Mg2Zn5O7 (space group C2/m), Ga substituting for Zn (site 1 of 3), 1 in 15 by r2SCAN+D3(BJ)-ATM (remark: doubtful) → substitution energy 1.08 eV
HfSn3O8 (space group No. 71) by HISS → calculated largest gap near EF 4.638 eV, calculated HOMO-LUMO gap 4.638 eV
Y6ZnGeN8 (space group No. 111), neutral N-site vacancy (V_N) (next to 1 Ge), 32-site supercell by r2SCAN meta-GGA → greatest distance moved by any host atom 0.075 Å
Mg5Zn3O8 (space group F222), neutral F interstitial, 32-atom cell by DFT (PBEsol) → total spin magnetic moment of the cell 1 μ_B, maximum atom-resolved spin moment 0.594 μ_B
SrLa3Al8 (space group No. 156), substitutional Ga on the Al site (Ga_Al) (site 1 of 4), substituted fraction x = 1/24 by DFT (PBEsol) → substitution energy -0.18 eV
paramontroseite VO2(1 0 0) surface, 18.5 Å thick film by WC (remark: doubtful: it includes the strain energy of another functional's geometry) → surface energy σ 0.57 J m⁻²
thortveitite-type In2Ge2O7, substitutional Ca on the In site (Ca_In), substituted fraction x = 1/6 by MACE-MPA-0+D3(BJ) (machine-learned potential) → substitution energy -2.53 eV
La5Ag4Al(1 1 0) surface (space group No. 123), 10.6 Å thick film by HSE06 hybrid DFT → DOS within ~0.2 eV of EF 0.762 states/eV per atom
WMoGe4 (space group No. 65) by HSE06 hybrid DFT (remark: doubtful: it includes the strain energy of another functional's geometry) → formation energy per atom -0.06 eV atom⁻¹
NbVS5 (space group No. 11), substitutional W on the vanadium site (W_V), substituted fraction x = 1/4 by r2SCAN+D3(BJ) → a 8.780 Å, lattice constant b 3.326 Å, length of lattice vector c 9.800 Å
PdGeS3, substitutional Au on the Pd site (Au_Pd) in a sheet, substituted fraction x = 1/4 by HSE06 hybrid DFT (remark: doubtful) → E_vac − EF 5.14 eV
full-Heusler Ba2AuSb(1 1 0) surface, 8.6 Å thick film by r2SCAN meta-GGA → calculated Eg^dir 0.659 eV
Mg3Zn4S2Se5 (space group R3m), neutral Zn vacancy (site 3 of 4), 42-atom cell by DFT (PBEsol) (remark: doubtful: the moment doesn't fit the electron count, so bands are partly filled on this k-mesh) → total spin magnetic moment of the cell 1 μ_B, maximum atom-resolved spin moment 0.169 μ_B
Pb3Hf2SnO9 (space group No. 156), neutral Hf-site vacancy (V_Hf) (site 2 of 2), 30-site supercell by TPSS (remark: doubtful: the moment doesn't fit the electron count, so bands are partly filled on this k-mesh) → total spin magnetic moment of the cell 2.125 μ_B, maximum atom-resolved spin moment 0.674 μ_B
Zr3Ta3Al2C4 (space group P3m1), neutral Al-on-Zr antisite (site 3 of 3), 36-atom cell by HSE06 hybrid DFT → DOS within ~0.4 eV of EF 0.259 states/eV per atom
FeCo2Ni2 (space group No. 107) by r2SCAN+rVV10 → DOS within ~0.4 eV of EF 0.840 states/eV per atom, spin polarisation near the Fermi level -66.27 %, maximum atom-resolved spin moment 2.906 μ_B